First-principles data

PET-OMAD-S (machine-learned potential) gives Zn$_{7}$STe$_{6}$ (space group No. 166) a shear modulus (Hill average) of 25.78 GPa, a Young's modulus (Hill average) of 68.16 GPa, an elastic constant C11 of 92.40 GPa, an elastic constant C12 of 47.59 GPa, an elastic constant C13 of 50.13 GPa and an elastic constant C33 of 93.21 GPa.

PET-OMat-S (machine-learned potential) gives Al$_{2}$CuPt (space group No. 67) a shear modulus (Hill average) of 55.19 GPa, a Young's modulus (Hill average) of 147.3 GPa, a Poisson's ratio (Hill average) of 0.334, a longitudinal speed of sound in a polycrystal of 4.897 km/s, a transverse speed of sound in a polycrystal of 2.445 km/s and an elastic Debye temperature of 338.4 K.

When As2Se3 (amorphous) is measured, the shear modulus is 8 GPa. When As2Se3 (amorphous, glass) is measured, the Young's modulus is 18.3 GPa. DFT-LDA predicts that diarsenic triselenide (space group No. 164) has a shear modulus (Hill average) of 21.24 GPa, a Young's modulus (Hill average) of 55.28 GPa, an elastic constant C11 of 115.3 GPa, an elastic constant C12 of 34.46 GPa and an elastic constant C13 of 22.70 GPa.

PET-OMat-S (machine-learned potential) gives Ni$_{3}$CoGeSi$_{3}$ (space group No. 6) a shear modulus (Hill average) of 68.34 GPa, a Young's modulus (Hill average) of 180.1 GPa, a Poisson's ratio (Hill average) of 0.318, a longitudinal speed of sound in a polycrystal of 6.240 km/s, a transverse speed of sound in a polycrystal of 3.226 km/s and an elastic Debye temperature of 464.7 K.

MACE-MPA-0 (machine-learned potential) predicts that Mo$_{2}$ZnMgAs$_{4}$ (space group No. 164) (remark: doubtful: it relaxed to a cell whose proportions differ from the given one's by over 8%) has a shear modulus (Hill average) of 34.20 GPa, a Young's modulus (Hill average) of 90.88 GPa, an elastic constant C11 of 134.8 GPa, an elastic constant C12 of 42.31 GPa, an elastic constant C13 of 82.50 GPa and an elastic constant C33 of 118.0 GPa.

PET-OMAD-S (machine-learned potential) gives Li$_{6}$W (space group No. 225) a shear modulus (Hill average) of 13.11 GPa, a Young's modulus (Hill average) of 33.51 GPa, an elastic constant C11 of 35.70 GPa, an elastic constant C12 of 19.85 GPa, an elastic constant C44 of 18.38 GPa and a Poisson's ratio (Hill average) of 0.278.

MACE-MPA-0 (machine-learned potential) predicts that Ti$_{4}$Sr$_{4}$O$_{11}$ (space group No. 38) has a shear modulus (Hill average) of 81.11 GPa, a Young's modulus (Hill average) of 203.8 GPa, a Poisson's ratio (Hill average) of 0.256, a longitudinal speed of sound in a polycrystal of 7.174 km/s, a transverse speed of sound in a polycrystal of 4.107 km/s and an elastic Debye temperature of 577.0 K.

MACE-MPA-0 (machine-learned potential) gives MnFe4Pt2Ni (space group Pm) a shear modulus (Hill average) of 76.44 GPa, a Young's modulus (Hill average) of 199.2 GPa, a highest zone-centre vibration of the computed cell of 253.1 cm⁻¹, an energy relative to the Pmmm order of 4.896 meV/atom, a Poisson's ratio (Hill average) of 0.303 and a longitudinal speed of sound in a polycrystal of 4.831 km/s.

PET-OMat-S (machine-learned potential) predicts that Mg2STe (space group Pmc21) has a shear modulus (Hill average) of 15.06 GPa, a Young's modulus (Hill average) of 40.43 GPa, a Poisson's ratio (Hill average) of 0.343, a longitudinal speed of sound in a polycrystal of 4.532 km/s, a transverse speed of sound in a polycrystal of 2.217 km/s and an elastic Debye temperature of 243.5 K.

MACE-MPA-0 (machine-learned potential) gives MnHfSb (space group No. 129) a shear modulus (Hill average) of 18.25 GPa, a Young's modulus (Hill average) of 51.14 GPa, an elastic constant C11 of 125.4 GPa, an elastic constant C12 of 37.59 GPa, an elastic constant C13 of 82.42 GPa and an elastic constant C33 of 159.9 GPa.

PET-OMAD-S (machine-learned potential) gives W$_{2}$Ca$_{2}$N$_{5}$ (space group No. 12) a shear modulus (Hill average) of 53.83 GPa, a Young's modulus (Hill average) of 142.3 GPa, a Poisson's ratio (Hill average) of 0.321, a longitudinal speed of sound in a polycrystal of 5.558 km/s, a transverse speed of sound in a polycrystal of 2.851 km/s and an elastic Debye temperature of 390.5 K.

MACE-MPA-0 (machine-learned potential) gives SnGe$_{8}$C (space group No. 160) a shear modulus (Hill average) of 28.32 GPa, a Young's modulus (Hill average) of 73.76 GPa, an elastic constant C11 of 103.1 GPa, an elastic constant C12 of 42.37 GPa, an elastic constant C13 of 38.42 GPa and an elastic constant C33 of 114.4 GPa.

In the lab, MoBaO3 (Pm-3m) shows a shear modulus of 94 GPa (cubic perovskite). PET-MAD-S 1.6 (machine-learned potential) predicts that cubic perovskite MoBaO$_{3}$ has a shear modulus (Hill average) of 89.77 GPa, a Young's modulus (Hill average) of 228.2 GPa, an elastic constant C11 of 290.5 GPa, an elastic constant C12 of 103.8 GPa, an elastic constant C44 of 87.46 GPa and a Poisson's ratio (Hill average) of 0.271.

DFT (PBEsol) gives SiGe (space group No. 186) a shear modulus (Hill average) of 57.24 GPa, a Young's modulus (Hill average) of 139.1 GPa, an elastic constant C11 of 165.3 GPa, an elastic constant C12 of 46.43 GPa and an elastic constant C13 of 31.23 GPa.

SevenNet-0 (machine-learned potential) predicts that Cd4HgO5 (space group C2/m) has a shear modulus (Hill average) of 33.51 GPa, a Young's modulus (Hill average) of 92.57 GPa, a Poisson's ratio (Hill average) of 0.381, a longitudinal speed of sound in a polycrystal of 4.481 km/s, a transverse speed of sound in a polycrystal of 1.963 km/s and an elastic Debye temperature of 274.2 K.

r2SCAN meta-GGA predicts that RbK2Cu3Sb2 (space group R-3m) (on the lattice of RbK2Cu3As2) has a shear modulus (Hill average) of 17.69 GPa, a Young's modulus (Hill average) of 46.48 GPa, an elastic constant C11 of 59.90 GPa, an elastic constant C12 of 32.18 GPa and an elastic constant C13 of 29.91 GPa.